Task: estimate the r²SCAN+rVV10 result for the etch step *GaCl2 + *N + HF(g) + HF(g) → *GaCl2-F + *N-H + HF(g), where F is shared with Ga and Ga (HF splitting its H-F bond over GaCl2 and N, with a second HF as the proton's relay) on GaN(0001) with 0.75 ML Cl (relative to top-layer Ga) (periodic surface cell, 1.05 nm² in area) (remark: the polar slab has an unscreened field).
Answer: zero-point vibrational energy correction to the coadsorption energy of both reactants before reaction 0.08 eV